First-principles data

With r2SCAN meta-GGA, we obtain for gamma-Ti3O5 [C2/c, No. 15] (uniaxial strain ε = -3.6% along [100]) a density of states within about 0.4 eV of the Fermi level of 0.629 states/eV per atom, an energy relative to the unstrained cell of 7.065 meV/atom and a uniaxial stress, positive in tension of -5.479 GPa.
With r2SCAN meta-GGA, we obtain for Ti8Ir3Ag [P4/mmm, No. 123] (using the Ti8Co3Ag cell parameters) a density of states within about 0.4 eV of the Fermi level of 0.459 states/eV per atom.
With GGA-PBEsol, we obtain for Li2MgNi3H9 [P-3m1, No. 164] (-3% biaxial strain parallel to (0001)) a density of states within about 0.4 eV of the Fermi level of 0.130 states/eV per atom, an energy relative to the unstrained cell of 7.642 meV/atom and a mean in-plane stress, positive in tension of -5.883 GPa.
With DFT-LDA, we obtain for Ta6FeC3S6 [C2/m, No. 12] a density of states within about 0.4 eV of the Fermi level of 0.354 states/eV per atom.
Calculations on Pt3Ni5Ge3Si5 [Cm, No. 8] (under 6 GPa pressure) with r2SCAN+rVV10 yield a density of states within about 0.4 eV of the Fermi level of 0.288 states/eV per atom.
With r2SCAN meta-GGA, we obtain for GeSi12C [R3m, No. 160] a density of states within about 0.4 eV of the Fermi level of 0.042 states/eV per atom.
Calculations on SrCa5Pt3Li3 [Cm] (at 0.5 GPa) with TM (remark: doubtful: the average over energy may be far from the value at the Fermi level itself, and can even change the other way) yield a density of states within about 0.4 eV of the Fermi level of 0.547 states/eV per atom.
With r2SCAN meta-GGA, we obtain for Au6Sn5 [C2/c] a density of states within about 0.4 eV of the Fermi level of 0.353 states/eV per atom.
Calculations on Ni9ZnSb2 [P4/mmm, No. 123] with r2SCAN+SOC yield a density of states within about 0.4 eV of the Fermi level of 0.596 states/eV per atom, a largest spin moment on one atom of 0.490 μB and a largest orbital moment on one atom, in size of 0.029 μB.
With r2SCAN-L, we obtain for ZrV2SnSe8 [P-3m1, No. 164] (NM calculation) a density of states within about 0.4 eV of the Fermi level of 0.619 states/eV per atom.
Calculations on Nb10Mo [C2/m, No. 12] (under 2 GPa pressure) with HSE06 hybrid DFT yield a density of states within about 0.4 eV of the Fermi level of 0.997 states/eV per atom.
With r2SCAN+D3(BJ), we obtain for VW3Se8 [Pmm2, No. 25] (-1% biaxial strain parallel to (010)) a density of states within about 0.4 eV of the Fermi level of 0.280 states/eV per atom, an energy relative to the unstrained cell of 2.974 meV/atom and a mean in-plane stress, positive in tension of -2.393 GPa.
Calculations on 4Hb-TaSe2 [P63/mmc, No. 194] (-2.4% biaxial strain parallel to (10-10)) with TM yield a density of states within about 0.4 eV of the Fermi level of 0.537 states/eV per atom.
Calculations on Ni2Pd2Au3In2 [P1, No. 1] (P1 ordering) with SG4 yield a density of states within about 0.4 eV of the Fermi level of 0.548 states/eV per atom.
Calculations on V4AgAuS8 [Cm, No. 8] (under 1.5 GPa pressure) with GGA-PBEsol yield a density of states within about 0.4 eV of the Fermi level of 0.579 states/eV per atom.
Calculations on Y2ScRu9 [R-3m, No. 166] with v2-sregTM yield a density of states within about 0.4 eV of the Fermi level of 1.273 states/eV per atom, a spin polarisation near the Fermi level of 0.26 % and a largest spin moment on one atom of 0.527 μB.
Calculations on Ti12CO3N2 [Cmm2, No. 35] (under 10 GPa pressure) with vdW-DF2 yield a density of states within about 0.4 eV of the Fermi level of 0.554 states/eV per atom.
Calculations on YPt5 [Cm, No. 8] (using the PuPt5 cell parameters) with MGGAC yield a density of states within about 0.4 eV of the Fermi level of 0.726 states/eV per atom.
Calculations on Mo2IrNiSi2 [F-43m, No. 216] with optPBE-vdW yield a density of states within about 0.4 eV of the Fermi level of 0.971 states/eV per atom.
With HISS, we obtain for Cr3Pt13 [Amm2, No. 38] (remark: not the ground state) a density of states within about 0.4 eV of the Fermi level of 0.573 states/eV per atom, a spin polarisation near the Fermi level of 16.49 % and a largest spin moment on one atom of 3.437 μB.
Calculations on HfAuMn [I4mm, No. 107] (using the HfPdMn cell parameters) with r2SCAN meta-GGA yield a density of states within about 0.4 eV of the Fermi level of 0.490 states/eV per atom, a shear modulus (Hill average) of 61.51 GPa, a Young's modulus (Hill average) of 163.6 GPa, a largest spin moment on one atom of 3.721 μB and a Poisson's ratio (Hill average) of 0.330.
Calculations on covellite CuS with AM05 yield a density of states within about 0.4 eV of the Fermi level of 0.331 states/eV per atom.
Calculations on Fe2NiB [I-4, No. 82] (uniaxial ε_[100] = +4.5%, ε_⊥ = 0) with GGA-PBEsol yield a density of states within about 0.4 eV of the Fermi level of 0.913 states/eV per atom, a spin polarisation near the Fermi level of -27.66 %, a largest spin moment on one atom of 2.111 μB, an energy relative to the unstrained cell of 16.73 meV/atom and a uniaxial stress, positive in tension of 12.46 GPa.
Calculations on In [I4/mmm] with r2SCAN meta-GGA yield a density of states within about 0.4 eV of the Fermi level of 0.410 states/eV per atom.